Simulation summary

| compound | system | functional | remark | Hf 4f7/2 XPS peak position on a binding-energy scale zeroed at the adsorbate-free surface's vacuum level and calibrated with one measured line [eV] |
|---|---|---|---|---|
| a-SiO2 (4.1 OH/nm²) | Hf atom (in C9H24HfN3; bonded to 3 N, and to O of the surface) of the adsorbed product of the step O-H* + Hf(NEtMe)4 → O-Hf(NEtMe)3* + HNEtMe, adsorbed at a surface density of 0.69 × 10¹⁴ per cm² | r²SCAN ΔSCF on r²SCAN+rVV10 geometries | its lab check passed, but had no case like this; one small patch, and a learned potential made the glass; the surface is metastable, as it has a lower form; its calibration, in a metal, may not carry over; the product may have lower forms; less sure for a transition metal in a compound | 21.19 |